crystal; case; functional; remark; energy relative to the wurtzite-type (B4) structure [meV per formula unit]
ZnO, layered hexagonal, buckling suppressed by constraint, Sc dopant on 12.5% and compensating V_cation on 6.25% of cation sites; unstressed, disorder represented by a single Zn39Sc6O48 quasirandom cell; DFT (PBEsol); not checked against measurements; 50.7
rock salt AlN with Sr on 8.33% of the cation sites and Si on 8.33% of the cation sites; stress-free, one quasi-random Al40Sr4Si4N48 cell; DFT (PBEsol); the same calculation in r2SCAN+rVV10 missed its lab check; 352.5
Y-doped zinc-blende Zn0.67Mg0.33O (12.5% of cation sites) with 6.25% compensating cation vacancies; unstressed, disorder represented by a single Zn23Mg16Y6O48 quasirandom cell; r2SCAN meta-GGA; not checked against measurements; 32.4
rocksalt-structured Al0.67Sc0.33N with 4.17% of its cation sites taken by Zn and 4.17% by Si; unstressed, disorder represented by a single Al28Sc16Si2Zn2N48 quasirandom cell; r2SCAN meta-GGA; the same calculation in r2SCAN+rVV10 missed its lab check; 187.4
rock salt GaN with Be on 8.33% of the cation sites and Ge on 8.33% of the cation sites; stress-free, one quasi-random Ga40Be4Ge4N48 cell; r2SCAN meta-GGA; the same calculation in r2SCAN+rVV10 missed its lab check; 921.1
cubic rocksalt (B1) ZnS with 16.7% magnesium substitution on the cation sublattice; unstressed, disorder represented by a single Zn40Mg8S48 quasirandom cell; r2SCAN+rVV10; this method missed its lab check; 440.9
rock salt AlN with Li on 12.5% of the cation sites and Ta on 12.5% of the cation sites; stress-free, one quasi-random Al36Li6Ta6N48 cell; r2SCAN meta-GGA; the same calculation in r2SCAN+rVV10 missed its lab check; 46.3
layered hexagonal (held flat) Al0.75Sc0.25N with Mg on 8.33% of the cation sites and Si on 8.33% of the cation sites; stress-free, one quasi-random Al28Sc12Si4Mg4N48 cell; r2SCAN meta-GGA; not checked against measurements; 132.6